{"formula": "calcium hydride", "sg": "Fm-3m", "xc": "r²SCAN", "formation enthalpy [eV per atom]": -0.64, "experiment": "CaH2 (Pnma): formation enthalpy -188 kJ/mol, or -0.649 eV/atom (298 K, calorimetry)"}
{"formula": "C3Cr2Nb2", "sg": "C2/m", "xc": "GGA-PBEsol", "formation enthalpy [eV per atom]": -0.46}
{"formula": "AsCsO4Rb2", "sg": "I-42m", "xc": "MACE-MPA-0+D3(BJ) (machine-learned potential)", "formation enthalpy [eV per atom]": -1.85}
{"formula": "O10P3Pb2", "sg": "Cm", "xc": "BEEF-vdW", "remark": "doubtful: it includes the strain energy of another functional's geometry", "formation enthalpy [eV per atom]": -1.92}
{"formula": "B6NbSc2", "sg": "P6/mmm", "xc": "GGA-PBEsol", "formation enthalpy [eV per atom]": -0.97}
{"formula": "AgCoTi4", "sg": "P4/mmm", "xc": "GGA-PBEsol", "formation enthalpy [eV per atom]": -0.20}
{"formula": "FLiPbSe", "sg": "P4/nmm", "xc": "HSE", "formation enthalpy [eV per atom]": -1.54}
{"formula": "Co2Pt2Rh3", "sg": "C2/m", "xc": "GGA-PBEsol", "formation enthalpy [eV per atom]": -0.01}